First-principles data

Within LAK, the Si_C defect in cubic Ta₃Al₂C in P4₁32, no. 213 (1-in-4 replacement) is found to have a substitution energy of 2.67 eV.

Within AM05, the (110) facet of monoclinic Ba₂Hf₃O₈ in C2/m, no. 12 (11.4 Å thick film) is found to have an electron affinity of 0.79 eV.

Within DFT (PBEsol), Ga substituting for Si in CaPd2GeSi in I4mm (1 in 5) is found to have a density of states within about 0.4 eV of the Fermi level of 0.516 states/eV per atom.

Within hybrid DFT (HSE06), Ag3AuIn4O8 in R-3m is found to have an electron effective mass of 0.44 electron masses.

Within SevenNet-0 (machine-learned potential), monoclinic K₂IrO₄ in C2/m, no. 12 (remark: without LO-TO splitting) is found to have a highest zone-center phonon of 734 cm⁻¹.

Within LAK, alpha-TiCr₂ is found to have a density of states within about 0.4 eV of the Fermi level of 0.553 states/eV per atom.

The Va_Hf[0] defect (site 1 of 2) in trigonal VHfTaC₃ in P3m1, no. 156 (48-atom supercell) was studied in DFT (PBEsol), where its density of states within about 0.4 eV of the Fermi level equals 0.300 states/eV per atom.

Within DFT (r2SCAN), Au substituting for Pt (site 1 of 2) in Pt4Cu3 in R3 (1 in 16) is found to have a lattice constant a of 7.142 Å, a lattice constant c of 6.613 Å, a mean distance from the doped site to its 12 nearest neighbours of 2.728 Å and a change in volume per atom of 0.539 %.